Simulation summary

Q: What does HSE06 on r2SCAN geometries give for an In atom (bonded to 5 O at 2.04 to 2.22 Å) in amorphous indium zinc oxide with an atomic In:Zn ratio of 2:1 (defect-free, quenched sample 8) (remark: such values missed their lab check, which had only other elements; a learned potential made the glass; the sign means little, as η is near 1)?
A: The quadrupole coupling C_Q of ¹¹⁵In is -153 MHz.

Task: estimate the HSE06 on r2SCAN geometries result for an In atom (bonded to 6 O; 3.53 Å from the defect) at an O vacancy with one H 3.5 Å away (charge -1; as H on metal; the missing O was bonded to 3 In and 1 Ga; the metals nearest to the vacant site are In at 1.6 Å, In at 1.8 Å, In at 2.2 Å, Zn at 3.5 Å and Ga at 3.6 Å) in amorphous InGaZnO4 (remark: such values missed their lab check, which had only other elements; a learned potential made the glass; metals trap two of the electrons, and in HSE06 such forms are almost never as stable as charge +1).
Answer: quadrupole coupling C_Q of ¹¹⁵In 283 MHz

Task: estimate the LAK on r2SCAN geometries result for an In atom (bonded to 5 O; 3.36 Å from the defect) at interstitial H (charge -1; as a hydroxyl; nearest metals Ga at 2.4 Å, Ga at 2.4 Å, In at 3.0 Å, In at 3.0 Å and Zn at 3.3 Å) in amorphous InGaZnO_x (In/Ga/Zn molar ratio 3/1/1) (remark: such values missed their lab check, which had only other elements; a learned potential made the glass; metals trap two of the electrons, and in HSE06 such forms are almost never as stable as charge +1; includes a lasting rearrangement of the glass).
Answer: quadrupole coupling C_Q of ¹¹⁵In 122 MHz

Task: estimate the LAK on r2SCAN geometries result for an In atom (bonded to 6 O; 3.83 Å from the defect) at an O vacancy (charge +2; the missing O was bonded to 3 In and 1 Zn; nearest metals Zn at 1.3 Å, In at 2.3 Å, In at 2.4 Å, In at 2.9 Å and Zn at 3.2 Å) in amorphous indium zinc oxide with an atomic In:Zn ratio of 5:1 (remark: such values missed their lab check, which had only other elements; a learned potential made the glass; includes a lasting rearrangement of the glass).
Answer: quadrupole coupling C_Q of ¹¹⁵In 164 MHz